DFT (r2SCAN) run on NbTa3 (space group P42/mmc) finished: DOS within ~0.2 eV of EF = 0.911 states/eV per atom
DFT (PBEsol) run on Ta4Mo (space group R-3m) finished: DOS within ~0.2 eV of EF = 1.061 states/eV per atom, modulus of rigidity (Hill average) = 75.60 GPa, isotropic Young's modulus in the Voigt–Reuss–Hill (VRH) scheme = 203.6 GPa, elastic stiffness c11 = 314.8 GPa, elastic stiffness c12 = 181.1 GPa, elastic stiffness c13 = 164.9 GPa